Simulation summary

At the DFT-PBEsol level, the band of the antisymmetric C-H stretch of CH3 bonded to Si (4 modes per cell) at the reacting site after the step N-H* + SiMe3Cl → N-SiMe2Cl* + CH4 on (0001) surface of β-Si3N4 bearing 6.0 NH2 and 6.0 NH per square nanometer (simulation cell of 1.5 nm²) (remark: such values missed their lab check in r2SCAN+rVV10; the product may have lower forms) shows a harmonic wavenumber (intensity-weighted mean) of 3043 cm-1.

At the rev-vdW-DF2 level, the band of the symmetric C-H stretch of CH3 bonded to Si (3 modes per cell) at the reacting site after the step SiMe3Cl → SiMe3* + Cl* on bare buckled-dimer Si(100)-p(2×2) surface (simulation cell of 1.2 nm²) (remark: the product may have lower forms) shows a harmonic wavenumber (intensity-weighted mean) of 2919 cm-1.

According to PBEsol at r²SCAN's lattice, a H–Ge defect pair (H_i–Ge_Si) in low quartz (silica) (charge +1, C1 symmetry, local vibrational mode: the highest of 2, mainly a stretch of O-H) (remark: rough, as the stretch pulls hard on its neighbours) has a harmonic wavenumber (72-site cell, one k-point) of 3135 cm-1.

According to DFT-PBEsol, the band of the bend of OH bonded to two Al (2 modes per cell) at the reacting site after the step O-H* + SiH2Cl2 → O-SiH2Cl* + HCl on hydroxylated α-Al2O3(0001) slab bearing 15.3 bridging OH per square nanometer of surface (simulation cell of 1.4 nm²) (remark: such values missed their lab check in r2SCAN+rVV10; the product may have lower forms; less sure, as it couples to atoms that were held) has a harmonic wavenumber (intensity-weighted mean) of 825 cm-1.

At the rev-vdW-DF2 level, the band of the antisymmetric C-H stretch of CH3 bonded to Si (6 modes per cell) at the reacting site after the step O-H* + SiMe3Cl → O-SiMe3* + HCl on hydroxylated m-HfO2(-111) with 2.3 terminal and 2.3 bridging OH groups per nm² (simulation cell of 1.3 nm²) (remark: such values missed their lab check in r2SCAN+rVV10; the product may have lower forms) shows a harmonic wavenumber (intensity-weighted mean) of 3001 cm-1.